O interstitial in amorphous InGaZnO4 (cooling rate 3 K/ps), at a site where it rests at charge 0 as a peroxide ion, with O bonded to Zn at 1.97 Å, Ga at 2.11 Å, In at 2.29 Å, and O bonded to Zn at 2.08 Å, Zn at 2.14 Å by r2SCAN meta-GGA (remark: a learned potential made the glass; not checked against measurements, and a related check on crystals missed; a single hole may be bound too weakly; one site in one model) -> (-/2-) thermodynamic transition level below the conduction band edge 0.85 eV, (-/2-) thermodynamic transition level above the valence band edge 0.63 eV